bare (100) face of silicon (asymmetric dimers, p(2×2) periodicity) versus noncrystalline HfO2 carrying 6.7 OH groups per square nanometre, initial uptake of Si2H6 with no inhibitor, precursor at 10 Pa; transition-state theory on optB88-vdW//r²SCAN+rVV10 (no better than guessing on published processes) (remark: r2SCAN+rVV10 missed its lab check on sticking probabilities; first steps on ideal surfaces, not a film's selectivity; one patch of a glass that a learned potential made; this approach missed its lab check on selectivity); log10[r_uptake(bare Si)/r_uptake(HfO2)] at 400 °C: 3.7